DFT results

| Compound | Theory | Remark | Solute segregation energy from the preferred site in bulk copper (negative for binding) [eV] |
|---|---|---|---|
| N diffusion along the Σ17 (410)[001] symmetric tilt grain boundary in fcc Cu | DFT (r2SCAN) | this method missed its lab check | -1.07 |